First-principles data

diamond cubic Si, pair made of substitutional Ag and a H interstitial defect, charge -1, spin 1/2, about Cs symmetry, nucleus: Si with 3 Si at 2.32 to 2.36 Å and 1 Ag at 2.46 Å, with the most spin, mean of 2 alike
functional: r2SCAN on HSE06 geometries
remark: not fully relaxed; the isotropic part lacks core polarization
A_iso(²⁹Si): -128 MHz
silicon-29 dipolar hyperfine coupling constant (A∥ − A_iso)/2: -24.7 MHz

4H-SiC in P63mc, Mg on Si's site, 4H polytype, charge 0, spin 1, on the quasi-cubic site of Si, about Cs symmetry, nucleus: Si with 4 C at 1.86 to 1.90 Å, 1.86 Å from the atom with the most spin
functional: PBEsol on HSE06 geometries
remark: the isotropic part lacks core polarization
A_iso(²⁹Si): 8.64 MHz
silicon-29 dipolar hyperfine coupling constant (A∥ − A_iso)/2: 0.01 MHz

β-Si3N4, pair made of a C-on-N substitution and a P-on-Si substitution, charge -1, spin 1/2, on the N site with 3 Si at a mean 1.74 Å, about Cs symmetry, nucleus: Si with 4 N at 1.71 to 1.74 Å, 5.87 Å from the atom with the most spin, mean of 2 alike
functional: r2SCAN on HSE06 geometries
remark: this charge is never the stable one; the isotropic part lacks core polarization
A_iso(²⁹Si): -18.6 MHz
silicon-29 dipolar hyperfine coupling constant (A∥ − A_iso)/2: -0.97 MHz